Calculations on V_Zn⁰ in orthorhombic CrZnScO4 in Imma (28-atom cell, μi = μi(pure element)) with DFT-r2SCAN yield a formation energy E_f of 4.66 eV.